C2H6_ads on ruthenium (10-11); rev-vdW-DF2; d_max(C-H) within the adsorbate: 1.12 Å; internal C-C bond length of the adsorbate: 1.52 Å
the gas-phase reaction Hf(NMe2)3(OiPr) → Hf(NMe2)3 + OiPr; ωB97M-V//PBE0-D3(BJ) (remark: not checked against measurements); bond dissociation enthalpy (BDE) at 298 K: 515.9 kJ mol⁻¹; Gibbs energy change on reaction at 298 K and 1 bar: 464 kJ mol⁻¹; Gibbs energy change on reaction at 500 K and 1 bar: 426 kJ mol⁻¹; Gibbs energy change on reaction at 700 K and 1 bar: 388 kJ mol⁻¹
the gas-phase dissociative electron attachment e⁻ + CoCp(CO) → CoCp⁻ + CO; ωB97M-V//ωB97X-D3(BJ) (remark: not checked against measurements; a structure keeps a stray imaginary mode); reaction threshold energy from thermochemistry at 0 K: 1.09 eV
H2O2(ads) on Si0.5Ge0.5(100)-(2×1)-Cl, with two Cl per dimer, one on each atom, coverage 0.82 per nm², reacted: split into 2 × OH (on Si), 1 O-O bond opened; RPBE-D3//r2SCAN+rVV10 (remark: not checked against measurements; one random arrangement of the alloy; other products may be lower); E_ads for reactive adsorption from the gas phase (negative if exothermic): -3.54 eV
grain boundary self-diffusion along the (10-11)[1-210] symmetric tilt boundary in hcp Ti; RPBE (remark: the same calculation in r2SCAN missed its lab check; not relaxed in its magnetic state); Ti vacancy formation energy: 1.33 eV
C at an interstitial site near the interface between (11-20)-oriented 4H-SiC and its SiO2 overlayer, 0.9 Å into the amorphous SiO2 from interface 1, bonded to 1 C + 1 O at charge +2, bonded to 1 O at charge -2; TASK (remark: one site in one model; shallow levels aren't counted; includes a wider rearrangement of the stack; the defect moves or rebonds away from this site; its depth differs with its charge); trap charge state in equilibrium with E_F at E_v of 4H-SiC: 2 e; q at E_F = E_CBM (4H-SiC): -2 e
the gas-phase dissociative electron attachment e⁻ + MoMe(CO)3 → MoMe(CO)2⁻ + CO; PBE0-D3(BJ)//ωB97X-D3(BJ) (remark: not checked against measurements; a ground state's spin is unsure); reaction threshold energy from thermochemistry at 0 K: 0.26 eV
(CH3)3CNH2 adsorbed on Rh(111) already carrying 7.9 NH adsorbates per square nanometre, 1.01 nm² cell; optB88-vdW//rev-vdW-DF2 (remark: the same calculation in rev-vdW-DF2 missed its lab check on clean surfaces); adsorption energy (negative values indicate binding): -0.68 eV
interstitial Zn in amorphous ZrO2, charge +2, Fermi level at mid-gap, mean over cells' lowest sites; HSE06 on r2SCAN geometries (remark: not checked against measurements; a learned potential made the glass); solution energy with a gas-phase Zn atom as reference: -2.72 eV
interstitial O in amorphous In-Zn-O with an In/Zn atomic ratio of 1/2, at a site where it rests at charge 0 as a peroxide ion, with O bonded to In at 2.23 Å, In at 2.32 Å, and O bonded to In at 2.19 Å, In at 2.29 Å, In at 2.41 Å; r²SCAN (remark: a learned potential made the glass; not checked against measurements, and a related check on crystals missed; a single hole may be bound too weakly; one site in one model); effective correlation energy U: -0.26 eV
rhombohedral germanium(II) telluride, Mn in an interstitial position; r2SCAN+rVV10; Bader charge of the Mn atom in charge state +2: 0.87 e; Bader charge of the Mn atom in charge state +1: 0.77 e
borophosphosilicate glass with three B and two P to 14 Si (modelled as Si28B6P4O75), one NO molecule, at one cell's bottleneck, in a ring of 5 Si, 3 B, 2 P and 10 O atoms, centred 1.93 Å from the nearest atom of the undisturbed glass, closest contact N to O 2.33 Å; rev-vdW-DF2 on r2SCAN+rVV10 geometries (remark: not checked against measurements; the glass is a bond-switching model; the search can miss sites where the gas takes an electron or reacts); percolation barrier for permeation through the glass, measured from the free gas: 0.90 eV; bottleneck energy of the easiest diffusion path through the glass, relative to the most stable site: 1.22 eV
a-SiO2 (4.1 OH/nm²) bearing O-MoO2Br* from O-H* + MoO2Br2 → O-MoO2Br* + HBr, reaction MoO2Br* + H2 → MoHO2* + HBr, 1.45 nm² cell, gas at 10 Pa; transition-state theory on HSE06-D3(BJ)//r2SCAN+rVV10 (remark: not checked against measurements; no saddle was found; one patch of a glass that a learned potential made; the reference surface relaxed to a lower form; the slab has a lower form); log10 of the net rate per site in s⁻¹ at 150 °C, ignoring competing reactions: -10.2; log10 of the net rate per site in s⁻¹ at 250 °C, ignoring competing reactions: -7.4; log10 of the net rate per site in s⁻¹ at 350 °C, ignoring competing reactions: -5.5; log10 of the net rate per site in s⁻¹ at 450 °C, ignoring competing reactions: -4.2
BH3 adsorbed on hydroxylated monoclinic HfO2(-111), with 2.3 terminal OH and 2.3 bridging OH per nm², coverage 0.76 per nm², intact; r2SCAN+rVV10; shortest adsorbate–surface H–Hf distance: 2.21 Å; shortest adsorbate–surface B–O distance: 1.50 Å; largest-magnitude change in B-H bond length on adsorption (signed): 0.069 Å
H2O adsorbed on GaN(0001), with OH on three in four of the top Ga atoms and H2O on the rest, coverage 0.95 per nm², intact; RPA@PBEsol//r2SCAN+rVV10 (remark: not checked against measurements; the slab has an unscreened polarization field; the surface is metastable, as it has a lower form; a bond of the surface opens); E_ads (negative for stable adsorption): -0.54 eV
YF3(s) [Pnma], etch reaction YF3(s) + 2 C2H6(g) → YF(C2H5)2(g) + 2 HF(g); r2SCAN+rVV10; net reaction energy per atom removed: 10.23 eV
cyclo[C(CH2CH3)(O)CHCHCHCH]_ad → CH3CH2C(O)CHCHCHCH_ad on the (0001) surface of Co; r2SCAN+rVV10//rev-vdW-DF2 (remark: not checked against measurements); ΔE of reaction with adsorbates at infinite separation: 0.30 eV
N at the Σ3 (112) coherent twin (symmetric tilt about [1-10]) in bcc Mo, interstitial, 2.74 solute atoms per nm²; r2SCAN + Landauer transport (remark: this method missed its lab check on pure metals' clean boundaries; may not be converged); increase in resistance-area product over the clean boundary: 0.147 fΩ m²; specific resistance: 0.800 fΩ m²; mean electron reflectance: 49.0 %; G/A (Landauer): 0.6121 ×10¹⁵ S/m²
short-circuited Pt(001)/BaTiO3(001)/Pt(001) capacitor with a tetragonal P4mm film, 13 cation planes thick, ending in BaO, fcc Pt strained to fit the film, abrupt single-domain model, at the interface that the polarization points away from; r2SCAN+rVV10 (remark: not checked against measurements); vertical distance between the outermost film cations and the electrode's surface plane: 2.67 Å; buckling of the first electrode layer: 0.45 Å; net charge of the nearer electrode half by Bader partitioning, normalised to interface area: 0.00 e/nm²; average Bader charge per O atom in the film's outermost O layer: -1.17 e; height of the film's outermost O atom relative to its last cation plane: 0.36 Å
CH3NC(CH3)NC* dissociation into CH3CNCH3* and CN* on Cu(111); r2SCAN+rVV10//rev-vdW-DF2 (remark: not checked against measurements); ΔE of reaction with adsorbates at infinite separation: 0.16 eV
the gas-phase reaction Ir(allyl)(C2H4)2 + H2 → IrH(C2H4)2 + propene; ωB97M-V//PBE0-D3(BJ) (remark: not checked against measurements); reaction enthalpy change, ΔH_rxn (298 K): 77.8 kJ mol⁻¹; Gibbs energy change on reaction at 298 K and 1 bar: 53 kJ mol⁻¹; Gibbs energy change on reaction at 500 K and 1 bar: 37 kJ mol⁻¹; Gibbs energy change on reaction at 700 K and 1 bar: 23 kJ mol⁻¹
a shorted capacitor of wurtzite GaN (0001) between N-ended ZrN(111) electrodes, 8 cation planes thick, rock-salt ZrN strained to fit the film, abrupt single-domain model, planes counted from the interface that the polarization points away from; r2SCAN+rVV10 (remark: not checked against measurements); local density of states at the Fermi energy in cation plane 1: 0.018 per eV per cation; local density of states at the Fermi energy in cation plane 2: 0.0040 per eV per cation; local density of states at the Fermi energy in cation plane 3: 0.0011 per eV per cation; local density of states at the Fermi energy in cation plane 4: 0.00031 per eV per cation; local density of states at the Fermi energy in cation plane 5: 0.00013 per eV per cation; local density of states at the Fermi energy in cation plane 6: 0.00024 per eV per cation
gaseous NiCl2(PH3), name: dichloro(phosphine)nickel; ωB97X-D3(BJ); Hirshfeld charge on Ni: 0.27 e; Hirshfeld charge q(Cl) per atom: -0.29 e; Hirshfeld charge on PH3: 0.31 e; Hirshfeld spin population on the Ni atom: 1.61; per-atom Cl Hirshfeld spin population: 0.14; Hirshfeld spin population summed over the atoms of the phosphine ligand: 0.12
amorphous oxide of Ga and Zn in the atomic ratio 1:2, O atom (bonded to 4 Zn at 1.92 to 2.00 Å), defect-free, quenched sample 2; LAK on r2SCAN geometries (remark: such values missed their lab check; a learned potential made the glass); C_Q(¹⁷O): 2.00 MHz
amorphous carbon-doped silicon oxide (SiCOH) with a methyl/Si molar ratio of two thirds (represented by Si27C18O45H54), one CH4 molecule, at one cell's bottleneck, centred 1.98 Å from the nearest atom of the undisturbed glass, closest contact H to H 2.02 Å; rev-vdW-DF2 on r2SCAN+rVV10 geometries (remark: not checked against measurements; the glass is a bond-switching model; one of the path's saddles is unconfirmed, so the barrier may be too low); percolation barrier for permeation through the glass, measured from the free gas: 0.05 eV; bottleneck energy of the easiest diffusion path through the glass, relative to the most stable site: 0.29 eV
the Σ17 (530)[001] symmetric tilt grain boundary in bcc Nb; LAK + Landauer transport (remark: the same calculation in r2SCAN missed its lab check); specific resistance: 0.569 fΩ m²; mean electron reflectance: 51.5 %; G/A (Landauer): 0.9044 ×10¹⁵ S/m²
amorphous InGaZnO4 with a low mass density of 5.24 g cm⁻³, O atom (bonded to 4 In at 2.16 to 2.28 Å), defect-free, quenched sample 8; LAK on r2SCAN geometries (remark: such values missed their lab check; a learned potential made the glass); C_Q(¹⁷O): 1.63 MHz
thermal ALD recipe for CoSi2 that doses Co(Me-amd)2 and then SiH3CH3 onto the Si-terminated CoSi2(111) substrate, doses: 10 Pa for 2 s then 100 Pa for 10 s, with 5 s purges, Me-amd: N,N'-dimethylacetamidinate; a mean-field microkinetic model on rev-vdW-DF2 (worse than guessing on published processes) (remark: this model missed its lab check; growth from the precursor alone may be false; the precursor already loosens a ligand as it lands; the model has no sink for the precursor's carbon, so any that stays limits growth; unlimited, CVD-like growth from an endless supply of gas, with solid C favoured; the amount may depend on the film's assumed reach); net growth per cycle of cobalt at a deposition temperature of 400 °C: 120 atoms/nm²; net growth per cycle of silicon at a deposition temperature of 400 °C: 240 atoms/nm²
gas-phase dissociation GaMe2(GeH3) → GaMe2 + GeH3; PBE0-D3(BJ)//ωB97X-D3(BJ) (remark: not checked against measurements); bond dissociation energy at 0 K: 2.85 eV
amorphous Ga-Zn oxide (Ga:Zn = 1:5), O atom (bonded to 1 Ga and 3 Zn; 2.86 Å from the defect) at interstitial H (charge +1; as a hydroxyl; nearest metals Zn at 2.4 Å, Zn at 2.6 Å, Zn at 2.6 Å, Zn at 3.0 Å and Ga at 3.0 Å); r²SCAN (remark: such values missed their lab check; a learned potential made the glass); C_Q(¹⁷O): -3.78 MHz; EFG asymmetry parameter η: 0.50
wurtzite Al0.75Sc0.25N doped with 16.7% Y on the cation sites, (0001) film at -3% biaxial strain, one quasi-random Al28Sc12Y8N48 cell; GGA-PBEsol (remark: not checked against measurements); open-circuit longitudinal sound velocity along the c axis: 8.12 km s⁻¹
amorphous In-Zn oxide (In:Zn = 2:1), In atom (bonded to 5 O and 1 H; to 6 O without the defect; 2.00 Å from the defect) at an O vacancy holding one H (charge +1; as H on metal; the missing O was bonded to 3 In; nearest metals In at 2.0 Å, In at 2.1 Å, In at 2.8 Å, In at 3.3 Å and In at 3.7 Å); LAK on r2SCAN geometries (remark: such values missed their lab check, which had only other elements; a learned potential made the glass; the sign means little, as η is near 1); ¹¹⁵In quadrupolar coupling constant C_Q: 108 MHz